When an Ag substitutional (Ag_Si) in Si-I (charge -2, spin 1/2, about C1 symmetry, nucleus: Si with 4 Si at 2.36 to 2.37 Å, 3.85 Å from the atom with the most spin) is calculated with r2SCAN on HSE06 geometries (remark: the isotropic part lacks core polarization), the ²⁹Si a_iso is -35.7 MHz and the ²⁹Si dipolar hyperfine coupling T (A∥ = a_iso + 2T) is -4.02 MHz.